With LAK, we obtain for MgGeP2 (I-42d) (remark: doubtful: it includes the strain energy of another functional's geometry) a formation enthalpy of -0.42 eV per atom.
With PBEsol, we obtain for Mg2Zn3O5 (Imm2) a formation enthalpy of -1.97 eV per atom.
Calculations on half-Heusler YAuPb with PBEsol yield a formation enthalpy of -0.74 eV per atom.
With PET-OMat-S (machine-learned potential), we obtain for TaNb$_{3}$C$_{4}$ (Pm$\bar{3}$m) a formation enthalpy of -0.55 eV per atom.